Pb6Se5Te in Pmmm, S substituting for Se (site 2 of 3), 1 in 20 by LDA (remark: doubtful: it includes the strain energy of another functional's geometry) -> substitution energy E_sub -0.10 eV
Sc6Te5BrS6 in C2/m, #12, closely spaced impurity pair by r2SCAN+D3(BJ)-ATM (remark: doubtful: it includes the strain energy of another functional's geometry) -> pair interaction energy (negative = attractive) -1.166 eV
GdCu2Ge2 in I4/mmm, (100) surface, 6.0 Å film by HSE03 -> magnetic moment 1.52 μ_B/atom
Ca2PdZn7 in P-4m2, neutral Zn vacancy (site 5 of 5), 30-atom cell by PBEsol -> DOS within ~0.4 eV of EF 0.402 states/eV per atom
AsSe2 in C2/m, #12, freestanding sheet, number of layers: 2 by HISS+SOC -> calculated direct band gap 2.036 eV
ScZrP2 in R-3m, #166, Hf replacing Zr, 1 out of 7 by HSE06 -> DOS within ~0.4 eV of EF 0.299 states/eV per atom
Sn2TiO4 in P42/mbc, #135, As replacing Ti, 1 out of 4 by PBEsol+U (remark: doubtful: the k-mesh, or the interpolation on it, may be too coarse) -> total spin magnetic moment of the cell 0.500 μ_B, maximum atom-resolved spin moment 0.394 μ_B
CoNi2Te2 in Ibam, #72 by HISS -> calculated Eg 0.00 eV
Te2As2S in R-3m, #166, freestanding sheet, number of layers: 2 by HSE06+D3 -> CBM effective mass 0.09 mₑ
MgVO3 in Cmcm, #63, (0 1 0) surface, 15.2 Å thick layer by r2SCAN -> maximum atom-resolved spin moment 0.801 μ_B
Mn2Fe in C2/m, #12 by SevenNet-0 (machine-learned potential) -> bulk modulus B 288 GPa
K2NbCl2Br4 in C2/m, #12 by r2SCAN -> formation energy from the elements -1.68 eV/atom
Ti4CoAl3 in Cm, #8, (0 1 0) surface, 7.5 Å thick layer by LDA (remark: doubtful: it includes the strain energy of another functional's geometry) -> surface energy per unit area 2.17 J m-2
NiSnSb in Pmn21, (100) surface, 10.3 Å film by mBEEF (remark: doubtful: it includes the strain energy of another functional's geometry) -> surface energy per unit area 0.93 J m-2
MgCu2O3 in Pmmn, #59, F replacing O (5-fold site), 16.7% F doping by LDA -> DOS within ~0.4 eV of EF 0.444 states/eV per atom
CsNa2CuO2 in I4/mmm, #139, neutral Cs vacancy, supercell of 30 atoms by PBEsol -> total spin magnetic moment of the cell 1 μ_B, maximum atom-resolved spin moment 0.098 μ_B